diamond cubic Si [Fd-3m], interstitial Re, charge -1, spin 1, about Td symmetry, nucleus: Si with 4 Si at 2.35 to 2.36 Å, 4.49 Å from the atom with the most spin, mean of 12 alike by HSE06 (remark: sensitive to the k-mesh; the isotropic part lacks core polarization) => principal ²⁹Si hyperfine value (smallest in size) -11.9 MHz, principal ²⁹Si hyperfine value (middle in size) -11.9 MHz, principal ²⁹Si hyperfine value (largest in size) -12.5 MHz
4H-silicon carbide, C self-interstitial next to Al substituting for Si, 4H polytype, charge 0, spin 1/2, on the quasi-cubic site of Si, about Cs symmetry, nucleus: Si with 5 C at 1.84 to 1.98 Å, 1.98 Å from the atom with the most spin by HSE06 (remark: the isotropic part lacks core polarization) => principal ²⁹Si hyperfine value (smallest in size) 27.6 MHz, principal ²⁹Si hyperfine value (middle in size) 31.1 MHz, principal ²⁹Si hyperfine value (largest in size) 34.7 MHz
β-Si3N4 [P63/m], C on Si's site next to C on Si's site, charge +1, spin 1/2, about Cs symmetry, nucleus: Si with 4 N at 1.72 to 1.76 Å, 3.11 Å from the atom with the most spin, mean of 2 alike by HSE06 (remark: the isotropic part lacks core polarization) => principal ²⁹Si hyperfine value (smallest in size) 1.75 MHz, principal ²⁹Si hyperfine value (middle in size) 3.50 MHz, principal ²⁹Si hyperfine value (largest in size) 3.54 MHz